First-principles data

KLaO2 in R-3m, holes by r2SCAN + spin-orbit coupling -> absolute Seebeck coefficient S(T = 600 K) at doping level N = 1e+18 cm⁻³ 822 uV/K, absolute Seebeck coefficient S(T = 600 K) at doping level N = 1e+19 cm⁻³ 624 uV/K, absolute Seebeck coefficient S(T = 600 K) at doping level N = 1e+20 cm⁻³ 426 uV/K, absolute Seebeck coefficient S(T = 600 K) at doping level N = 1e+21 cm⁻³ 235 uV/K
orthorhombic MgPt3O6 in Cmmm, n-type conduction by r2SCAN + spin-orbit coupling (remark: The undoped crystal's own electrons and holes change the coefficient by 10 μV/K or more up to 10²⁰ per cm³ at 600 K and up to 10²⁰ at 900 K, and the second set's often at heavier doping and lower temperature too. Those values, of which some even have their sign reversed, hang on the gap, and on giving electrons and holes the same relaxation time. r2SCAN usually makes a gap too narrow. HSE06 gives these bands a gap of 1.21 eV) -> absolute Seebeck coefficient S(T = 600 K) at doping level N = 1e+18 cm⁻³ 309 uV/K, absolute Seebeck coefficient S(T = 600 K) at doping level N = 1e+19 cm⁻³ 38 uV/K, absolute Seebeck coefficient S(T = 600 K) at doping level N = 1e+20 cm⁻³ -381 uV/K, absolute Seebeck coefficient S(T = 600 K) at doping level N = 1e+21 cm⁻³ -205 uV/K
trigonal Sr3ZnTa2O9 in P-3m1, holes by r2SCAN + spin-orbit coupling -> absolute Seebeck coefficient S(T = 600 K) at doping level N = 1e+18 cm⁻³ 800 uV/K, absolute Seebeck coefficient S(T = 600 K) at doping level N = 1e+19 cm⁻³ 602 uV/K, absolute Seebeck coefficient S(T = 600 K) at doping level N = 1e+20 cm⁻³ 405 uV/K, absolute Seebeck coefficient S(T = 600 K) at doping level N = 1e+21 cm⁻³ 214 uV/K
orthorhombic Ba2SiN2 in Cmce, n-type conduction by r2SCAN + spin-orbit coupling (remark: The undoped crystal's own electrons and holes change the coefficient by 10 μV/K or more up to 10²⁰ per cm³ at 300 K, up to 10²⁰ at 600 K and up to 10²¹ at 900 K, and the second set's often at heavier doping and lower temperature too. Those values hang on the overlap, and on giving electrons and holes the same relaxation time. r2SCAN can close a real gap) -> absolute Seebeck coefficient S(T = 600 K) at doping level N = 1e+18 cm⁻³ -5 uV/K, absolute Seebeck coefficient S(T = 600 K) at doping level N = 1e+19 cm⁻³ -8 uV/K, absolute Seebeck coefficient S(T = 600 K) at doping level N = 1e+20 cm⁻³ -34 uV/K, absolute Seebeck coefficient S(T = 600 K) at doping level N = 1e+21 cm⁻³ -52 uV/K